- pristine (001) facet of m-HfO2, surface Hf atom (bonded to 6 O, and to C of the adsorbate; 1.1 Å below the adsorbate-free surface's top heavy atom) beside reacted AlMe2(OiPr) (split into C4H10AlO (on Hf and O) and CH3 (on Hf)), adsorbed at a surface density of 0.95 × 10¹⁴ per cm²: HSE06 ΔSCF on r2SCAN+rVV10 geometries (remark: its lab check passed, but had no case like this; the surface is metastable, as it has a lower form; its calibration, in a metal, may not carry over; other products may be lower; less sure for a transition metal in a compound) core-level Hf 4f7/2 binding energy (from the vacuum level of the adsorbate-free surface, calibrated to one measured line) 21.99 eV